DFT results

tetragonal Ti$_6$Ni$_3$AgAl$_2$ (I4mm, #107)
functional: DFT (r2SCAN)
heat of formation: -0.26 eV/atom

tetragonal Ti$_2$MoAl (P4/mmm, #123)
functional: DFT (r2SCAN)
heat of formation: -0.37 eV/atom

V2Pd3 (Cmcm)
functional: MACE-MPA-0 (machine-learned potential)
arithmetic mean of the Voigt and Reuss shear moduli: 43.24 GPa
Young's modulus (Voigt–Reuss–Hill average): 118.1 GPa
Poisson's ratio (Voigt–Reuss–Hill average): 0.366
polycrystalline P-wave velocity: 4.616 km s⁻¹
S-wave velocity of the polycrystalline material: 2.123 km s⁻¹
Debye temperature derived from elastic moduli: 291.5 K

monoclinic Y$_2$GaTe (C2/c, #15), Si replacing Ga, 1-in-10 replacement
functional: DFT (PBEsol)
electronic DOS in a window of about ±0.4 eV centered on the Fermi energy: 0.584 states/eV per atom

monoclinic Cu$_2$CdGeSeTe$_3$ (Cm, #8), (010) surface plane, thickness t = 4.3 Å
functional: N12
CBM depth below vacuum: 3.79 eV

tetragonal NdRhSi$_3$ (I4mm, #107)
functional: TASK
remark: doubtful: the cells may be in different spin or electronic states, so their differences needn't come from the stated change
electronic DOS in a window of about ±0.4 eV centered on the Fermi energy: 0.915 states/eV per atom
spin polarisation near the Fermi level: 71.95 %
maximum spin magnetic moment on a single atom: 3.093 μB

tetragonal Cs$_2$Ca$_2$PAs (P4mm, #99), Na replacing Ca, 1-in-8 replacement
functional: r2SCAN+D4
total magnetic moment per cell: 1 μB
maximum spin magnetic moment on a single atom: 0.160 μB

tetragonal Ca$_2$Rh (I4/mcm, #140)
functional: DFT (PBEsol)
stiffness matrix element C33: 85.96 GPa
stiffness matrix element C44: 15.65 GPa
Poisson's ratio (Voigt–Reuss–Hill average): 0.298
polycrystalline P-wave velocity: 4.373 km s⁻¹
S-wave velocity of the polycrystalline material: 2.345 km s⁻¹
Debye temperature derived from elastic moduli: 267.7 K